DFT results

Crystal; System; Theory; Remark; Lattice thermal conductivity at 300 K (with only the defect's mass change) [W/(m K)]
wurtzite BeO; N_O, defect charge -1, conc. 1E20 cm-3, w/o free-carrier scattering, directional avg.; r2SCAN + T-matrix and Boltzmann transport; "this method missed its lab check on dopants that give free carriers; the change in the bonds probably reaches beyond the atoms calculated"; 349